Computed values

- the (60-61) twin boundary in WC-type TaN: r²SCAN (remark: not checked against measurements) work of cleaving the perfect crystal on the boundary's planes 6.91 J/m²